DFT results

With rigid-ion Morse (force field), we obtain for CoCr<sub>2</sub>O<sub>4</sub> spinel (biaxially strained by -2.4% in the (001) plane) a strain energy of 9.238 meV atom⁻¹ and an avg. in-plane stress (+ = tension) of -6.051 GPa. Calculations on ordered MoSe<sub>0.5</sub>Te<sub>1.5</sub> (space group P3m1, trigonal) (-1% [0001] uniaxial strain) with vdW-DF2 yield a calculated direct band gap of 0.638 eV.